{"formula": "Cl at the Σ7 (321)[-111] symmetric tilt grain boundary in fcc Rh", "case": "one solute atom per 0.81 nm²", "xc": "RPBE", "remark": "only its sign in r2SCAN was checked against measurements", "ΔW_sep per solute atom (Rice-Wang), solute at the most stable site of either fracture surface, negative for embrittlement [eV]": -3.58}
{"formula": "anatase-phase TiO2 in which 1 Al and 1 Sb replace Ti atoms in a cell of 16 formula units", "case": "energetically preferred among the configurations studied, free of stress, space group No. 25 (Pmm2), a ≤ b (ideal anatase host axes)", "xc": "GGA-PBEsol", "remark": "not checked against measurements; includes local shifts around the defects", "average Ti polar off-centering along a [Å]": 0.000, "average b-axis polar displacement of titanium atoms [Å]": 0.000, "mean Ti polar displacement along the c axis [Å]": 0.007, "ionic polarisation (point-charge model, formal valences) [μC cm⁻²]": 0.6}
{"formula": "α-quartz SiO2(0001) slab with 1.4 HBr adsorbed per nm² of its initially bare, Si–O–Si-bridged face", "case": "periodic surface cell, 1.44 nm² in area", "xc": "r2SCAN+rVV10", "remark": "a rebuilt layer, which a real surface needn't reach", "vacuum level shift relative to the unmodified surface, referenced to the electrostatic potential deep in the slab [eV]": -0.27}
{"formula": "O2/OH:4H-SiC(0001), with each top-layer Si bonded to a single OH", "case": "molecular adsorption, coverage 1.02 nm⁻²", "xc": "r2SCAN+rVV10", "remark": "an idealized termination", "adsorbate charge state from Bader charge analysis (net charge, electron gain negative) [e]": 0.00, "adsorption-induced change in vacuum level, ΔE_vac [eV]": -0.01, "adsorbate magnetic moment, Hirshfeld spin analysis, magnitude [Bohr magnetons]": 1.98}
{"formula": "silicon (100) surface, 2×1 dimer reconstruction, with one hydrogen atom on each dimer atom", "case": "reaction Si-H* + BuSH → Si-SBu* + H2 (BuSH = butanethiol), 1.18 nm² of surface per supercell", "xc": "rev-vdW-DF2//r2SCAN+rVV10", "remark": "not checked against measurements", "ΔE_r for forming the adsorbed products from the non-interacting reactants [eV]": -0.76, "reaction energy from the separated reactants to the separated products [eV]": -0.78}
{"formula": "bare m-ZrO2(-111) surface", "case": "Cl atom (in Cl4Si2; bonded to Si, and to Zr of the surface) of reacted Si2Cl6 (split into Cl4Si2 (on O and Zr) and 2 × Cl (on Zr)), surface coverage 0.75 nm⁻²", "xc": "r2SCAN ΔSCF on r2SCAN+rVV10 geometries", "remark": "not checked against measurements; other products may be lower", "Cl 2p3/2 CLS vs. Si-bonded Cl in gas-phase Si2Cl6 [eV]": -0.86, "Cl 2p3/2 initial-state shift vs. Si-bound Cl in Si2Cl6(g) [eV]": 0.33, "screening contribution to the Cl 2p3/2 binding energy shift with respect to Cl bound to Si in gaseous Si2Cl6 [eV]": -1.19}
{"formula": "clean Cu(111) surface", "case": "reaction Ru(EtCp)2 → Ru(EtCp)* + EtCp* (Ru(EtCp)2 = bis(ethylcyclopentadienyl)ruthenium) at a full inhibitor layer of 1,3-dimethylimidazol-2-ylidene (bound by IMe → C5H7N2* + ½ H2; 3.4 per nm²), 1.48 nm² of surface per supercell", "xc": "optB88-vdW//r2SCAN+rVV10", "remark": "not checked against measurements; a surface atom is drawn up, over an unknown barrier; from a constrained structure, not a true saddle", "TS energy relative to separated reactants [eV]": 2.86, "reaction barrier from the adsorbed state [eV]": 3.72, "ΔE_TS, inhibited minus uninhibited surface, each at its best site [eV]": 3.09}
{"formula": "reaction MoO2F2(g) + 1/2 chd(g) → Mo(s) + 1/3 C6H6(g) + CO2(g) + 2 HF(g)", "case": "chd: 1,3-cyclohexadiene", "xc": "ωB97M(2) with measured sublimation enthalpies", "remark": "the same calculation in ωB97M-V missed its lab check", "ΔH_r at 298 K [eV]": 0.33}
{"formula": "wurtzite AlN with Mg on 25% of the cation sites and Ta on 12.5% of the cation sites", "case": "stress-free, one quasi-random Al30Mg12Ta6N48 cell, single domain", "xc": "DFT-LDA", "remark": "not checked against measurements", "piezoelectric coefficient e33 [C/m2]": 2.31, "piezoelectric coefficient e31 [C/m2]": -0.62, "piezoelectric coefficient e15 [C/m2]": -0.31, "e31,eff of a substrate-clamped thin film [C/m2]": -1.88}
{"formula": "amorphous InGaZnO4 (cooled at 3 K/ps)", "case": "O atom (bonded to 1 Ga and 3 Zn; 3.79 Å from the defect) at an O vacancy holding one H (charge -1; as H on metal; the missing O was bonded to 2 In and 1 Zn; nearest metals In at 1.8 Å, In at 1.8 Å, Zn at 2.0 Å, Ga at 3.0 Å and Ga at 3.4 Å)", "xc": "HSE06 on r2SCAN geometries", "remark": "such values missed their lab check; a learned potential made the glass; metals trap two of the electrons, and in HSE06 such forms are almost never as stable as charge +1", "¹⁷O quadrupolar coupling constant C_Q [MHz]": -4.06}
{"formula": "amorphous multicomponent oxide with In, Ga and Zn cations in a mole ratio of 10:1:1", "case": "O atom (bonded to 3 In; 3.47 Å from the defect) at an O vacancy (charge +2; the missing O was bonded to 3 In; nearest metals In at 1.9 Å, In at 2.2 Å, In at 2.6 Å, In at 3.5 Å and In at 3.7 Å)", "xc": "HSE06 on r2SCAN geometries", "remark": "such values missed their lab check; a learned potential made the glass; the structure isn't a minimum in HSE06; includes a lasting rearrangement of the glass", "¹⁷O quadrupolar coupling constant C_Q [MHz]": 4.65}
{"formula": "tetragonal BaTiO3", "sg": "P4mm", "case": "As at an interstitial site", "xc": "G0W0@r2SCAN + r2SCAN relaxation energies", "remark": "the perfect host is probably unstable at 0 K; a lower state may be missing; an unsure finite-size correction; a charge may not be stable; the host's gap is unsure; not converged with the cell's size; not checked against measurements", "charge-state transition level (5+/4+) referenced to the VBM [eV]": 1.00}
{"formula": "the reaction CH3CHCH2* → CH2CHCH2* + H* on Co(0001)", "xc": "rev-vdW-DF2", "remark": "this method missed its lab check", "activation barrier relative to the adsorbed reactant [eV]": 0.53, "transition-state energy relative to the gas-phase reactant [eV]": -0.62}
{"formula": "the gas-phase protolysis CoCp(CO)2 + HCOOH → Co(HCOO)(CO)2 + CpH", "xc": "r2SCAN-D4//ωB97X-D3(BJ)", "remark": "the same calculation in ωB97M-V missed its lab check on transition metals' reaction enthalpies", "ΔH of reaction at 298 K [kJ/mol]": 106.8}
{"formula": "the aqueous cleavage of the Si-N bond of Si(OH)3-NHSiH3 (a cluster model of silicon nitride) by water", "case": "3 further explicit waters, in pure water, an alternative to the lowest path found, associative path", "xc": "ωB97M-V/C-PCM//B3LYP-D4", "remark": "this method missed its lab check; ωB97M-V's Si-N barriers are far below those from measured etch rates", "Gibbs free energy barrier at 25 °C (largest rise from the reactants or any preceding minimum) [kJ/mol]": 95.7}
{"formula": "amorphous Ga2O3 (a-Ga2O3)", "case": "H on metal at interstitial H (charge -1)", "xc": "LAK on r2SCAN geometries", "remark": "such values missed their lab check, which had only other elements; a learned potential made the glass; some sites aren't minima in HSE06; some sites include a lasting rearrangement of the glass; most sites probably have a lower form", "mean magnitude of the ²H quadrupolar coupling constant C_Q over 16 sites [MHz]": 0.080, "magnitude of the ²H NQCC C_Q, lowest of 16 sites [MHz]": 0.045, "maximum magnitude of the ²H quadrupolar coupling constant C_Q over 16 sites [MHz]": 0.109, "1σ scatter of absolute ²H C_Q values over 16 sites [MHz]": 0.017, "size of the quadrupole coupling C_Q of ²H (mean over the 9 sites where it's bonded to 1 Ga) [MHz]": 0.082, "size of the quadrupole coupling C_Q of ²H (mean over the 7 sites where it's bonded to 2 Ga) [MHz]": 0.078}